First-principles data

Q: What does LDA give for V2HfWS8 [Pmm2]?
A: The density of states within about 0.4 eV of the Fermi level is 0.535 states/eV per atom, the spin polarisation near the Fermi level is 9.36 % and the largest spin moment on one atom is 0.726 μB.

Task: estimate the r2SCAN+rVV10 result for monoclinic Ta3NbAs4Se4 [#6].
Answer: density of states within about 0.4 eV of the Fermi level 0.501 states/eV per atom